Task: estimate the HSE06 ΔSCF on r²SCAN+rVV10 geometries result for a surface Al atom (bonded to 3 N, and to Cl of the adsorbate; 0.1 Å below the adsorbate-free surface's top heavy atom; one of 3 alike) beside reacted Si2Cl6 (split into Cl4Si2 (on Al and N) and 2 × Cl (on Al)) on clean AlN(10-10) slab (coverage = 1.08/nm2) (remark: its lab check passed, but had no case like this; its calibration, in a metal, may not carry over; other products may be lower).
Answer: core-level Al 2p3/2 binding energy (from the vacuum level of the adsorbate-free surface, calibrated to one measured line) 78.01 eV